Formula  Space group  System  Method  Result
CoNi2Si6  I4/mmm  -  DFT-PBEsol  formation energy -0.5 eV per atom
TiGeO4 (010)  No. 65  13.0 Å thick film  DFT-PBEsol  ionization energy 7.8 eV